Crystal  Symmetry  Theory  Absorption of a small sphere in water (400 to 700 nm) [μm²/μm³]  Absorption of a small sphere in water (700 to 1350 nm) [μm²/μm³]
GaZn3Sr2  Fmmm, No. 69  r²SCAN  40  4.7